Compound & System & Method & Remark & ΔETS vs. DB⁰ + H2(g) [eV] & Energy of the reaction-path end point relative to the neutral dangling bond and H2 at infinite separation [eV] \\
\hline
•Ge≡Ge3 defect near the GeO2/Ge(111) interface & 1.0 Å into the Ge from interface 1, total charge 0, reaction: Ge• + H2 → Ge-H + H & DFT-r2SCAN & one path at one site in one model; the released atom ends up bonded, not free; may include a change elsewhere in the stack; not checked against measurements & 1.38 & 0.51 \\